Crystal  Theory  Specific heat capacity at constant volume c$_{V}$ (T = 298 K) [J g⁻¹ K⁻¹]
perovskite VScO$_{3}$  r2SCAN+U  0.653